{"compound": "Zr8In2C3N3", "space_group": "P-3m1, No. 164", "system": "Pb_Zr defect (next to 6 C), 1 in 24", "method": "PBEsol", "substitutional energy [eV]": 7.74}
{"compound": "Ta4WMo3", "space_group": "Pmmm, No. 47", "system": "V_Mo (q = 0) defect (site 2 of 2), 32-atom cell", "method": "r2SCAN", "density of states within about 0.4 eV of the Fermi energy [states/eV per atom]": 0.808}
{"compound": "PdPtNi3GeSi3", "space_group": "Pm, No. 6", "method": "PBEsol", "density of states within about 0.4 eV of the Fermi energy [states/eV per atom]": 0.358, "enthalpy of mixing ΔH_mix from the Amm2 end members Pd2Ni3GeSi3 and Pt2Ni3GeSi3 [meV atom⁻¹]": -4.414}
{"compound": "Au3CuGa2", "space_group": "Pmmn, No. 59", "system": "(010) face, 10.7 Å film", "method": "GAM", "remark": "doubtful: it includes the strain energy of another functional's geometry", "surface energy [J m⁻²]": 0.58}
{"compound": "TaNbMo2C2", "space_group": "P3m1", "system": "neutral C vacancy (next to 3 Mo and 3 Ta), 24-atom cell", "method": "PBEsol", "density of states within about 0.4 eV of the Fermi energy [states/eV per atom]": 0.545}
{"compound": "SnGe2SSe2", "space_group": "P3m1", "method": "HSE06", "calculated widest DOS gap near the Fermi level EF [eV]": 0.408, "calculated energy gap between occupied and unoccupied states [eV]": 0.408}
{"compound": "ZrCu3", "space_group": "P63/mmc, No. 194", "method": "r²SCAN+SOC", "remark": "doubtful: it includes the strain energy of another functional's geometry", "heat of formation [eV per atom]": -0.08}
{"compound": "BaCaS2", "space_group": "P63/mmc, No. 194", "system": "Pb_Ca defect, 1 in 8", "method": "MACE-MPA-0 (machine-learned potential)", "substitutional energy [eV]": 3.12}